Computed values

| Formula | Case | Functional | Remark | Result |
|---|---|---|---|---|
| H-terminated Si(111) with one H per top-layer Si atom | etch step (*Si)Ge(OH)3 + H2O(g) → *SiH + Ge(OH)4(g) (H2O breaking the last Ge-Si back bond), periodic surface cell, 1.15 nm² in area | transition-state theory on ωB97M-V//r²SCAN+rVV10 | r2SCAN+rVV10 missed its lab check on barriers | log10 of the gas-surface reaction rate per open site in s⁻¹ at 1 Torr and 25 °C, gas phase as the initial state -26.6; log10 of the gas-surface reaction rate per open site in s⁻¹ at 1 Torr and 250 °C, gas phase as the initial state -14.5; log10 of the gas-surface reaction rate per open site in s⁻¹ at 1 Torr and 600 °C, gas phase as the initial state -8.0; log10 of the unimolecular rate constant in s⁻¹ at 25 °C, adsorbed state to transition state -23.0; log10 of the unimolecular rate constant in s⁻¹ at 250 °C, adsorbed state to transition state -8.1; log10 of the unimolecular rate constant in s⁻¹ at 600 °C, adsorbed state to transition state -0.2 |
| hydroxylated (101) surface of α-cristobalite SiO₂, 4.9 OH nm⁻², all single silanols | reaction O-SiMe2(NMe2)* + O3 → O-SiMe(NMe2)(CH2-OOOH)* (oxidant's insertion; following O-H* + SiMe2(NMe2)2 → O-SiMe2(NMe2)* + HNMe2; the grafted Si is bonded to one O of the surface), slab model with a 1.63 nm² lateral cell | transition-state theory on r²SCAN+rVV10 | not checked against measurements; one determinant describes ozone poorly | common logarithm of the barrier-crossing frequency per free site, in s⁻¹, from the gas at 1 Torr and 100 °C -2.2; common logarithm of the barrier-crossing frequency per free site, in s⁻¹, from the gas at 1 Torr and 200 °C -1.2; common logarithm of the barrier-crossing frequency per free site, in s⁻¹, from the gas at 1 Torr and 300 °C -0.6; common logarithm of the barrier-crossing frequency per free site, in s⁻¹, from the gas at 1 Torr and 400 °C -0.1 |